DFT results

Crystal, System, Theory, Result
tetragonal P42/nmc HfO2, "lattice-matched to the polar phase's (101) plane under 0% biaxial strain, in its own preferred orientation by energy", r²SCAN+rVV10, crystal volume per cation-sublattice site 32.88 Å3; mean biaxial stress (tension positive) -1.1 GPa
"wz-GaN:Mg,Ti with 8.33% Mg and 8.33% Ti as percentages of all cation sites", "(0001) film, equibiaxial strain -2%, one SQS realization, cell contents Ga40Mg4Ti4N48", r²SCAN+rVV10, crystal volume per cation-sublattice site 22.36 Å3; c/a lattice parameter ratio 1.668; ⟨u⟩ 0.3730; mean biaxial stress (tension positive) -8.7 GPa